Formula, Symmetry, Case, Theory, Result
Al₃B₂As₅, Imm2, "+3% biaxial strain in the (100) plane, other dimensions held", GGA-PBEsol, calculated Eg^dir 0.684 eV
Rb₂AuF, Cmcm, -, GGA-PBEsol, mean atomic volume 29.3 A^3/atom
TiPtCu₂, P4/mmm, -, SCAN, ΔEf -0.41 eV atom⁻¹
Zr₃Ir₆Fe₂Co, C2/m, -, WC, net spin moment 0.32 μ_B/atom